First-principles data

a (001)-oriented CuRb2F5 surface (Pnma) (slab: large) was studied in r²SCAN, where its adsorption energy of O by r2SCAN equals 4.542 eV, its adsorption energy of OOH by r2SCAN equals 4.37 eV and its adsorption energy of O less that of OOH by r2SCAN equals 0.17 eV. a (211)-oriented Pd3NdS4 surface (Pm-3n) was studied in r²SCAN, where its adsorption energy of O by r2SCAN equals 0.74 eV, its adsorption energy of CO by r2SCAN equals -1.47 eV and its adsorption energy of O less that of CO by r2SCAN equals 2.206 eV. Within r²SCAN, the (110) surface of Co3B (Pnma) is found to have an adsorption energy of O by r2SCAN of -1.19 eV, an adsorption energy of N by r2SCAN of -1.22 eV and an adsorption energy of N less that of O by r2SCAN of -0.023 eV. a (10-3)-oriented Ni3Fe3B2 surface (P21) (slab: large) was studied in r²SCAN, where its adsorption energy of O by r2SCAN equals -1.044 eV. Within r²SCAN, a (010)-oriented GaHfGe surface (Cmcm) is found to have an adsorption energy of O by r2SCAN of -0.373 eV. Within r²SCAN, a (110)-oriented ZnCo2Ge surface (Fm-3m) is found to have an adsorption energy of O by r2SCAN of -0.129 eV. a (110)-oriented ordered CoGa0.5Al0.5 surface (P4/mmm) was studied in r²SCAN, where its adsorption energy of O by r2SCAN equals -0.66 eV, its adsorption energy of N by r2SCAN equals -0.30 eV and its adsorption energy of N less that of O by r2SCAN equals 0.362 eV. Within r²SCAN, a (10-10)-oriented IrFe8 surface (R-3) (slab: large) is found to have an adsorption energy of O by r2SCAN of -1.123 eV. ScPtSi2 (Pnma) was studied in r²SCAN, where its adsorption energy of O by r2SCAN equals -2.085 eV. Within r²SCAN, a (110)-oriented NiFe3As8 surface (P2/m) is found to have an adsorption energy of O by r2SCAN of 0.92 eV, an adsorption energy of C by r2SCAN of 3.64 eV and an adsorption energy of C less that of O by r2SCAN of 2.72 eV. a (111)-oriented Pd7Ge surface (Fm-3m) was studied in r²SCAN, where its adsorption energy of O by r2SCAN equals 1.123 eV, its adsorption energy of OOH by r2SCAN equals 3.65 eV and its adsorption energy of O less that of OOH by r2SCAN equals -2.53 eV. The (10-10) surface of Mo2GaC MAX phase (P63/mmc) was studied in r²SCAN, where its adsorption energy of O by r2SCAN equals -0.88 eV, its adsorption energy of N by r2SCAN equals -0.71 eV and its adsorption energy of N less that of O by r2SCAN equals 0.17 eV. a (105)-oriented Pt2Fe3 surface (I4/mmm) was studied in r²SCAN, where its adsorption energy of O by r2SCAN equals -1.13 eV, its adsorption energy of N by r2SCAN equals -0.53 eV and its adsorption energy of N less that of O by r2SCAN equals 0.602 eV. Within r²SCAN, a (111)-oriented AuCu3-type Pd3Y surface is found to have an adsorption energy of O by r2SCAN of -0.01 eV, an adsorption energy of CO by r2SCAN of -2.11 eV and an adsorption energy of O less that of CO by r2SCAN of 2.107 eV. The (010) surface of Zr3CTe (Cmcm) was studied in r²SCAN, where its adsorption energy of O by r2SCAN equals -3.222 eV. a (023)-oriented alpha-Ga5Fe6 surface was studied in r²SCAN, where its adsorption energy of O by r2SCAN equals -0.934 eV. Within r²SCAN, a (001)-oriented AgRhMg2 surface (P4/mmm) is found to have an adsorption energy of O by r2SCAN of -0.951 eV. Nb4TiC4 (C2/m) (slab: large) was studied in r²SCAN (remark: −2.18 eV on another face), where its adsorption energy of O by r2SCAN equals -2.729 eV. Within r²SCAN, the (10-12) surface of Ti3SnN2 (P63/mmc) is found to have an adsorption energy of O by r2SCAN of -3.059 eV. Within r²SCAN, a (0001)-oriented GaZnNb4C2 surface (P-6m2) is found to have an adsorption energy of O by r2SCAN of -2.695 eV. a (101)-oriented AgSr surface (Pnma) (slab: large) was studied in r²SCAN, where its adsorption energy of O by r2SCAN equals -2.62 eV. Within r²SCAN, a (112)-oriented Rh7Y3As4 surface (C2/m) is found to have an adsorption energy of O by r2SCAN of -0.91 eV, an adsorption energy of C by r2SCAN of 1.16 eV and an adsorption energy of C less that of O by r2SCAN of 2.07 eV. Within r²SCAN, a (001)-oriented Co3Fe2Th surface (Cmmm) (slab: large) is found to have an adsorption energy of O by r2SCAN of -2.205 eV. SnAgLu (P-62m) (slab: large) was studied in r²SCAN, where its adsorption energy of O by r2SCAN equals -2.67 eV.